Simulation summary

[HISS] TiMnCoSn (space group #216) (remark: without LO-TO splitting): maximum zone-center phonon frequency (no LO-TO splitting) = 305 cm-1
[r²SCAN+rVV10] As2Ga2S3Te3 (space group #160), biaxially strained by -0.5% in the (0001) plane: theoretical VBM–CBM gap = 0.00 eV
[r²SCAN+SOC] W3Ru3AgAl (space group Pmm2): density of electronic states g(E) within roughly 0.2 eV on either side of the Fermi level = 0.876 states/eV per atom
[LDA] VPbO2 (space group R-3m), spins up-up-down-down (remark: doubtful): energy relative to the ferromagnetically initialized solution = 65.89 meV per V atom
[SevenNet-0 (machine-learned potential)] SrZrNi2Sb2 (space group #160): bulk modulus B = 64 GPa
[rev-vdW-DF2] Li2GeCl4 (space group #139), fixed Li2GeBr4 cell: hole eff. mass (directional harmonic avg.) = 0.334 m₀
[r2SCAN] ZrTiSi (space group #139): density of electronic states g(E) within roughly 0.2 eV on either side of the Fermi level = 0.905 states/eV per atom, shear modulus (VRH average) = 67.89 GPa, Young's modulus E in the Hill approximation = 174.7 GPa, C11 = 179.4 GPa, C12 = 134.0 GPa, C13 = 77.42 GPa
[HSE06] FrKLuAgCl6 (space group #216): formation energy per atom = -1.94 eV atom⁻¹